Computed values

formula & space group & method & result \\
\hline
Mo$_{5}$Ta$_{3}$ & P2/m, No. 10 & DFT-r2SCAN & average Ta Bader charge 0.56 e; average Mo Bader charge -0.34 e \\
CaTi2O5 & Pmmn & DFT-r2SCAN & average Ca Bader charge 1.64 e; average Ti Bader charge 2.26 e; average O Bader charge -1.23 e \\
GaPd$_{12}$Mn$_{3}$ & P4/mmm, No. 123 & DFT-r2SCAN & average Mn Bader charge 0.97 e; average Pd Bader charge -0.30 e; average Ga Bader charge 0.69 e \\
Au$_{2}$Sr$_{3}$P$_{4}$ & C2/m, No. 12 & DFT-r2SCAN & average Sr Bader charge 1.43 e; average Au Bader charge -0.66 e; average P Bader charge -0.74 e \\